At the HSE06 on r2SCAN geometries level, an O atom (bonded to 1 In, 1 Ga and 1 Zn; 3.44 Å from the defect) at interstitial H (charge +1; as a hydroxyl; nearest metals Ga at 2.4 Å, In at 2.7 Å, Zn at 2.9 Å, In at 2.9 Å and Zn at 3.2 Å) in low-density amorphous InGaZnO4 (4.75 g/cm³) (remark: such values missed their lab check; a learned potential made the glass) shows a C_Q (e²qQ/h) of ¹⁷O of 5.86 MHz.